Formula & Case & Functional & Remark & ΔE$_{B}$(C 1s) relative to the perfect-crystal C site average [eV] \\
\hline
4H-SiC & C antisite on the Si site adjacent to O incorporated on the C sublattice, 4H polytype, charge 0, on the Si site with 4 C at 1.88 to 1.89 Å and the C site with 4 Si at 1.88 to 1.90 Å, atom: C with 3 C at 1.60 to 1.61 Å, part of the defect & PBEsol ΔSCF on r2SCAN geometries & such values missed their lab check & 1.10 \\